First-principles data

Within r2SCAN+rVV10, an isolated Ru adatom on Mo(110) whose top layer contains Cu at a fraction of 1/4 (remark: not checked against measurements; the added element's arrangement is assumed) is found to have a hopping diffusion barrier in the easiest direction of 0.976 eV and a barrier for exchange with a surface atom of 1.056 eV.
Within RPBE, a single Mo adatom on Ru(0001) with a quarter monolayer of Cl (remark: not checked against measurements; it has partly or wholly broken a bond of the surface; probably depends on the cell's size; the added element's arrangement is assumed) is found to have a hopping diffusion barrier in the easiest direction of 0.923 eV.
an isolated Cu adatom on Cu(100) with 0.25 ML of Cr substituted into the surface layer was studied in RPBE (remark: not checked against measurements; the added element's arrangement is assumed), where its hopping diffusion barrier in the easiest direction equals 0.485 eV and its barrier for exchange with a surface atom equals 0.721 eV.
Within r2SCAN+rVV10, an individual Ni atom on the (111) surface of Ag (remark: this method missed its lab check on barriers) is found to have a hopping diffusion barrier in the easiest direction of 0.074 eV.
Within PBEsol, a single Cu adatom on one layer of pseudomorphic Mo on W(110) (remark: not checked against measurements; the added element's arrangement is assumed) is found to have a hopping diffusion barrier in the easiest direction of 0.262 eV.
an isolated Ru adatom on Ti(0001) under 1.5% biaxial tensile strain was studied in r2SCAN+rVV10 (remark: not checked against measurements), where its hopping diffusion barrier in the easiest direction equals 0.193 eV.
an isolated Mo adatom on Co(0001) whose top layer contains Mg at a fraction of 1/4 was studied in r2SCAN+rVV10 (remark: not checked against measurements; the adatom is metastable, as it's lower once it enters or rearranges the surface; the added element's arrangement is assumed), where its hopping diffusion barrier in the easiest direction equals 1.015 eV and its barrier for exchange with a surface atom equals 0.905 eV.
Hf(0001) with a single Hf adatom was studied in PBEsol (remark: the same calculation in r2SCAN+rVV10 missed its lab check on barriers), where its hopping diffusion barrier in the easiest direction equals 0.056 eV.
an isolated Ru adatom on Ta(110) whose top layer contains Pd at a fraction of 1/4 was studied in PBEsol (remark: not checked against measurements; the added element's arrangement is assumed), where its hopping diffusion barrier in the easiest direction equals 1.090 eV and its barrier for exchange with a surface atom equals 0.908 eV.
an individual Ta atom on the (111) surface of Pt was studied in RPBE (remark: the same calculation in r2SCAN+rVV10 missed its lab check on barriers), where its hopping diffusion barrier in the easiest direction equals 0.226 eV.
isolated Pd_ad on θ-TaN(0001) (clean, Ta termination) was studied in RPBE (remark: the same calculation in r2SCAN+rVV10 missed its lab check on barriers), where its hopping diffusion barrier in the easiest direction equals 0.346 eV.
a single Rh adatom on clean α-Al₂O₃(0001) was studied in HSE06//r2SCAN+rVV10 (remark: the same calculation in r2SCAN+rVV10 missed its lab check on barriers), where its hopping diffusion barrier in the easiest direction equals 0.318 eV.
Within RPBE, a single Rh adatom on Rh(111) with Pd in a quarter of its top layer (remark: not checked against measurements; functionals disagree on its spin; the added element's arrangement is assumed) is found to have a hopping diffusion barrier in the easiest direction of 0.482 eV.
Pd(111) with a single Pd adatom was studied in r2SCAN+rVV10 (remark: this method missed its lab check on barriers; the slab's magnetism may be an artefact), where its hopping diffusion barrier in the easiest direction equals 0.127 eV.